Crystal & Space group & System & Functional & Remark & Result \\
\hline
SrHfSb$_2$ & R$\bar{3}$m, rhombohedral & - & revTPSS & - & D(E) averaged from about 0.2 eV below to about 0.2 eV above E$_F$ 0.224 states/eV per atom; ⟨v$_F$⟩ 5.956 10⁵ m/s \\
ScTaCo & P4/nbm, tetragonal & - & MACE-MPA-0 (machine-learned potential) & - & ΔH$_f$ -0.2 eV per atom \\
Mn6FeGaO2 & Fm-3m & - & PET-OMat-S (machine-learned potential) & - & compression modulus 66 GPa \\
CoInAl$_4$ & Pm, monoclinic & - & MACE-MPA-0 (machine-learned potential) & - & lowest zone-centre optic mode frequency (negative when imaginary) 66.32 cm-1 \\
CuGaSi$_2$O$_6$ & R3, rhombohedral & +2% isotropic strain within the (0001) plane & DFT (PBEsol) & - & E$_{strained}$ − E$_{unstrained}$ 10.32 meV per atom; mean in-plane stress (negative in compression) 9.817 GPa \\
WMo3S6Se2 & Imm2 & at 0.5 GPa & rev-vdW-DF2 & - & hole conductivity effective mass (directional harmonic mean) 0.789 m_e \\
Sc$_3$PtGa$_5$ & P$\bar{6}$2m, hexagonal & - & MACE-MPA-0 (machine-learned potential) & without LO-TO splitting & highest phonon wavenumber at q = 0 (without LO–TO splitting) 220 cm-1 \\
IrRu$_3$ & Pm$\bar{3}$m, cubic & - & r2SCAN+SOC & - & D(E) averaged from about 0.2 eV below to about 0.2 eV above E$_F$ 0.894 states/eV per atom \\